Calculated properties

TaB2 on 3C-SiC(001) by r²SCAN with HSE06 band edges (remark: this method failed its lab check) -> n-type barrier height 0.47 eV, p-type barrier height 1.75 eV
AuAl2(111)/Sb2Te3 monolayer contact by r²SCAN+rVV10 with HSE06 band edges (remark: this method failed a lab check: a barrier's change between two contacts, against spectra) -> n-type barrier height -0.396 eV, p-type barrier height 1.13 eV
P6/mmm MgB2(10-10) on I41/a BaAu2O4(112) by r²SCAN+rVV10 with HSE06 band edges (remark: this method failed a lab check: a barrier's change between two metals on one substrate) -> n-type barrier height 1.16 eV, p-type barrier height 1.84 eV
Pm-3m LaMg(100)/I4_1/amd ZrSiO4(110) by r²SCAN+rVV10 with HSE06 band edges (remark: this method failed a lab check: a barrier's change between two metals on one substrate) -> n-type barrier height 1.16 eV, p-type barrier height 5.33 eV